dielectric-dependent range-separated hybrid r²SCAN run on Br_S in free-standing monolayer 1T-HfS2 finished: lowest-energy charge state for a mid-gap Fermi level = 1 e, most positive stable charge state = 1 e, lower end of the range of stable charges = 0.00 e
optB88-vdW//rev-vdW-DF2 run on the reaction CH3I* → CH3* + I* on Si-terminated TiSi(210) (axes b < c < a) (remark: the same calculation in rev-vdW-DF2 missed its lab check) finished: transition-state energy relative to the adsorbed reactant = 0.71 eV, transition-state energy relative to the gas-phase reactant = -0.25 eV
r²SCAN+rVV10 run on Cl-terminated Si0.5Ge0.5(100)-(2×1) with one Cl per dimer atom, etch step (*Ge)2(*SiCl)GeCl + H(g) → (*Ge)(*SiCl)GeHCl + *Ge• (H• breaking the Ge-Ge back bond), at a site with one Ge that starts bonded to Cl at 2.16, Ge at 2.44, Ge at 2.45 and Si at 2.47 Å, whose 2.45 Å bond breaks, 1.22 nm² cell (remark: not checked against measurements; one random arrangement of the alloy) finished: reaction energy from separated reactants to product = -0.97 eV, reaction energy E_rxn of product formation at the best site located, referenced to infinitely separated reactants = -1.02 eV
PBEsol + Landauer transport run on fcc Rh Σ3(111)[1-10] symmetric tilt GB (coherent twin) with Mn solute, substitutional solute on the Rh site, 1.33 atoms nm⁻² (remark: the same calculation in r2SCAN missed its lab check on pure metals' clean boundaries; what a magnetic solute adds depends strongly on the functional; may not be converged) finished: specific resistance of the spin-up channel = 0.193 fΩ m², spin-down specific resistance = 0.288 fΩ m²